DFT results

- KZr2(PO4)3 [R-3c]: DFT (r2SCAN) elastic constant (C11) 184 GPa, elastic constant (C12) 95.0 GPa, elastic constant (C13) 97.7 GPa, elastic constant (C33) 163 GPa, elastic constant (C44) 67.6 GPa, elastic constant (C14) -14.2 GPa
- triclinic MgFeAlCr3O8 [P1, No. 1]: r2SCAN+U elastic constant (C44) 105 GPa, elastic constant (C55) 109 GPa, elastic constant (C66) 47.3 GPa, elastic constant (C14) -1.8 GPa, elastic constant (C15) -1.9 GPa, elastic constant (C16) 1.7 GPa